Compound; System; Method; Smallest bond length d(Ti–N) [angstrom]; d_max(Ti–N) [angstrom]; r(Ti_surf–Cl_ads) [angstrom]
pristine TiN (100) facet; "surface Ti atom (bonded to 5 N, and to Cl of the adsorbate; 0.1 Å below the adsorbate-free surface's top heavy atom; one of 2 alike) beside intact adsorbed SiCl2, adsorption density 0.86 nm⁻²"; r2SCAN+rVV10; 2.03; 2.23; 2.78